First-principles data

Task: estimate the rev-vdW-DF2 result for a substitutional carbon impurity at the selenium site (site 2 of 2) in 4Hb-Se₂Ta (P6₃/mmc) (sublattice concentration 1/24).
Answer: average DOS within approximately ±0.4 eV of the Fermi level 0.512 states/eV per atom

Task: estimate the r²SCAN+SOC result for AgBa₂In₇ (C222).
Answer: average DOS within approximately ±0.4 eV of the Fermi level 0.358 states/eV per atom

Task: estimate the r²SCAN result for a neutral interstitial oxygen atom in BIn₂NP₂ (P3m1) (cell size N_atoms = 24).
Answer: average DOS within approximately ±0.4 eV of the Fermi level 0.076 states/eV per atom

Q: What does PBEsol give for B₂CuRh₅Sc₂ (P4/mbm)?
A: The average DOS within approximately ±0.4 eV of the Fermi level is 0.490 states/eV per atom.

Q: What does BEEF-vdW give for a neutral germanium vacancy (site 1 of 6) in Ge₆Si₅Sn₅ (P3m1) (cell size N_atoms = 64)?
A: The average DOS within approximately ±0.4 eV of the Fermi level is 0.155 states/eV per atom.

Q: What does r²SCAN+SOC give for a neutral lanthanum vacancy (8-fold site) in InLa₃Sn₃ (P-1) (cell size N_atoms = 28)?
A: The average DOS within approximately ±0.4 eV of the Fermi level is 0.606 states/eV per atom.

Task: estimate the LDA result for a substitutional cadmium impurity at the indium site (6-fold site) in CaIn₄Mg₆ (P-6m2) (sublattice concentration 1/12).
Answer: average DOS within approximately ±0.4 eV of the Fermi level 0.351 states/eV per atom

Task: estimate the HSE06 result for a neutral yttrium vacancy in Ga₃NiSi₂Y₃ (P31m) (cell size N_atoms = 27).
Answer: average DOS within approximately ±0.4 eV of the Fermi level 0.329 states/eV per atom

Q: What does LDA give for Fe₅Sn₇ (I4mm)?
A: The average DOS within approximately ±0.4 eV of the Fermi level is 0.760 states/eV per atom, the near-EF spin polarization is -28.92 % and the maximum atom-resolved spin moment is 2.368 μB.

Q: What does LDA give for a substitutional lead impurity at the gallium site (next to 3 N) in AsGa₄N₃ (Cm) (sublattice concentration 1/16)?
A: The average DOS within approximately ±0.4 eV of the Fermi level is 0.107 states/eV per atom.

Task: estimate the OFR2 result for AlCN₂Ti₄ (P6₃/mmc).
Answer: average DOS within approximately ±0.4 eV of the Fermi level 0.412 states/eV per atom

Task: estimate the vdW-DF3-opt1 result for GaIr₂NiZn₂Zr₃ (Cm).
Answer: average DOS within approximately ±0.4 eV of the Fermi level 0.645 states/eV per atom